PBE0-D3(BJ)/SMD//B3LYP-D4 run on aqueous Si-O scission with F⁻ as the etching species (Si(OH)F₂-OSiH₃ cluster for SiO₂), 1 further explicit water, etchant at 1 mol/L, associative path (remark: this method missed its lab check; the change with temperature is unreliable; with so few waters the separated reactants lie too high, so the etchant seems too reactive) finished: log10(k_Eyring/s⁻¹) per bond at 80 °C with 1 mol/L etchant = 2.0
LC-ωPBE-D3(BJ)/SMD//B3LYP-D4 run on Si–N bond cleavage in SiH₂(NH₂)-NHSiH₃ (H-rich nitride or polysilazane model cluster) via acidic hydrolysis with aqueous H₃O⁺, extra explicit waters: 3, etchant: 1 M, mechanism: associative (remark: this method missed its lab check; the change with temperature is unreliable; probably overstates the barrier, as another protonated group would leave first; rough, as its top isn't a saddle; ωB97M-V's Si-N barriers are far below those from measured etch rates) finished: log10(k_Eyring/s⁻¹) per bond at 80 °C with 1 mol/L etchant = 9.2, log10(k_Eyring/s⁻¹) per bond at 160 °C with 1 mol/L etchant = 10.0
LC-ωPBE-D3(BJ)/SMD//B3LYP-D4 run on silicon–carbon bond cleavage by HF under aqueous conditions for SiC or SiCO modeled as the cluster Si(CH₂SiH₃)₂F-CH₂SiH₃, extra explicit waters: 3, etchant: 1 M, mechanism: associative (remark: this method missed its lab check; the change with temperature is unreliable) finished: log10(k_Eyring/s⁻¹) per bond at 80 °C with 1 mol/L etchant = -14.4
ωB97M-V/C-PCM//B3LYP-D4 run on aqueous cleavage of the Sn-O bond of Sn(CH3)(OH)2-OSn(OH)2CH3 (a cluster model of a tin-oxo resist) by HF2⁻, 3 additional explicit waters, etchant concentration 1 mol/L, via initial coordination of the entering group to the metal (remark: this method missed its lab check; the change with temperature is unreliable; the metal has fewer neighbors than in many solids, so may react far more easily than its film; the metal may hold too few waters; ωB97M-V's barriers on metals are below measured ones; forms with a further bridge, which can be much lower, were left out) finished: log10(k_Eyring/s⁻¹) per bond at 80 °C with 1 mol/L etchant = 7.6
ωB97M-V/C-PCM//B3LYP-D4 run on H₃O⁺-mediated Si–N hydrolysis in the SiN_x cluster model Si(NH₂)₂F-NHSiH₃ in aqueous acid, extra explicit waters: 3, etchant: 1 M, mechanism: associative (remark: this method missed its lab check; the change with temperature is unreliable; probably overstates the barrier, as another protonated group would leave first; ωB97M-V's Si-N barriers are far below those from measured etch rates) finished: log10(k_Eyring/s⁻¹) per bond at 80 °C with 1 mol/L etchant = 6.4, log10(k_Eyring/s⁻¹) per bond at 160 °C with 1 mol/L etchant = 7.3
r2SCAN-D4/SMD//B3LYP-D4 run on cleavage of the Si–N bond of the silicon nitride cluster model SiH(OH)₂-NHSiH₃ by H₃PO₄ in aqueous solution, extra explicit waters: 3, etchant: 1 M, mechanism: associative (remark: this method missed its lab check; the change with temperature is unreliable; ωB97M-V's Si-N barriers are far below those from measured etch rates) finished: log10(k_Eyring/s⁻¹) per bond at 80 °C with 1 mol/L etchant = 6.6, log10(k_Eyring/s⁻¹) per bond at 160 °C with 1 mol/L etchant = 5.7
PBE0-D3(BJ)/SMD//B3LYP-D4 run on aqueous-phase Si-H cleavage reaction between H₃PO₄ and the Si(SiH₃)₃-H cluster representing silicon, direct mechanism with no adduct intermediate, 3 additional explicit waters, etchant concentration 1 mol/L (remark: this method missed its lab check; the change with temperature is unreliable) finished: log10(k_Eyring/s⁻¹) per bond at 80 °C with 1 mol/L etchant = -5.0, log10(k_Eyring/s⁻¹) per bond at 160 °C with 1 mol/L etchant = -3.3
PBE0-D3(BJ)/SMD//B3LYP-D4 run on oxidation of the Si–Ge bond in the SiGe cluster model Si(GeH₃)₃-GeH₃ by H₂O₂ in aqueous solution, 3 additional explicit water molecules, 1 M etchant, stepwise oxidation (remark: this method missed its lab check; the change with temperature is unreliable; ωB97M-V's barriers for Ge and SiGe are far above those from measured etch rates) finished: log10(k_Eyring/s⁻¹) per bond at 80 °C with 1 mol/L etchant = -7.7